First-principles data

Compound, Symmetry, Theory, Valence-band spin-splitting energy [meV], Spin-splitting parameter α of the valence band [eV Å], Conduction-band spin splitting Δ_c [meV], Conduction-band spin-splitting coefficient α [eV Å]
monoclinic Li4HI5, Cm, r2SCAN + spin-orbit coupling, 0.00, 0.06, 10, 0.17